DFT results

[HSE06 hybrid DFT] rubidium bismuth zinc bromide (RbBiZn₂Br₈) (space group R3̄, #148): calculated lowest direct bandgap = 3.74 eV, calculated energy gap including spin-orbit interaction = 2.66 eV, calculated direct gap Eg,dir with spin-orbit coupling included = 2.67 eV
[GW (G0W0 from r2SCAN)] ordered AlSb₀.₂₅As₀.₇₅ (space group P4̄3m, #215): calculated lowest direct bandgap = 1.70 eV, quasiparticle weight at the valence band maximum = 0.78, quasiparticle weight at the conduction band minimum = 0.79, calculated energy gap including spin-orbit interaction = 1.57 eV, calculated direct gap Eg,dir with spin-orbit coupling included = 1.57 eV
[HSE06 hybrid DFT] barium calcium chromium oxide (Ba₂CaCrO₆) (space group Fm3̄m, #225): calculated lowest direct bandgap = 1.70 eV, calculated energy gap including spin-orbit interaction = 1.65 eV
[r2SCAN+rVV10] C13H18N2O (space group P21): calculated lowest direct bandgap = 3.84 eV
[r2SCAN meta-GGA] gallium hafnium fluoride (GaHfF₅) (space group C2/c, #15): calculated lowest direct bandgap = 4.51 eV, calculated energy gap including spin-orbit interaction = 4.43 eV
[HSE06 hybrid DFT] BrCdF (space group P2₁/m, #11): calculated lowest direct bandgap = 3.77 eV, calculated energy gap including spin-orbit interaction = 3.72 eV
[HSE06 hybrid DFT] LiRhI4 (space group C2/m): calculated lowest direct bandgap = 1.82 eV, calculated energy gap including spin-orbit interaction = 1.24 eV, calculated direct gap Eg,dir with spin-orbit coupling included = 1.67 eV
[HSE06 hybrid DFT] C18H13NO (space group C2/c): calculated lowest direct bandgap = 3.34 eV, calculated energy gap including spin-orbit interaction = 3.32 eV
[HSE06 hybrid DFT] iron thioaluminate (FeAl₂S₄) (space group I4̄2m, #121): calculated lowest direct bandgap = 3.44 eV
[HSE06 hybrid DFT] AsBFH₄NO₄ (space group Cc, #9): calculated lowest direct bandgap = 6.86 eV, calculated energy gap including spin-orbit interaction = 6.86 eV
[HSE06 hybrid DFT] cerium chromium nitride (Ce₃CrN₆) (space group Cmc2₁, #36): calculated lowest direct bandgap = 2.37 eV, calculated energy gap including spin-orbit interaction = 2.27 eV
[HSE06 hybrid DFT] Cs2As3 (space group Fmmm): calculated lowest direct bandgap = 1.00 eV, calculated energy gap including spin-orbit interaction = 0.91 eV